| Crystal | Space group | Method | avg. distance from K to its 9 NNs [Å] | avg. distance from Cs to its 9 NNs [Å] |
|---|---|---|---|---|
| Cs5KZnSe4 | Cc, no. 9 | PBE | 3.755 | 3.868 |